Simulation summary

interstitial O atom in the vicinity of the a-HfO2/a-In2O3 interface, charge-dependent bonding (+2: 2 Hf + 1 O, -2: 3 Hf), 2.5 Å within a-HfO2 from interface 1 | HSE06 hybrid DFT (remark: one site in one model; includes a wider rearrangement of the stack; the defect moves or rebonds away from this site; not converged with the cell's size; its depth differs with its charge; this method missed its lab check) | +2/-2 trap level above the valence band edge of amorphous In2O3 1.01 eV | depth of the (+2/-2) defect level below the conduction band edge of amorphous In2O3 1.02 eV | +2/-2 trap level above the valence band edge of amorphous HfO2 1.29 eV | depth of the (+2/-2) defect level below the conduction band edge of amorphous HfO2 4.26 eV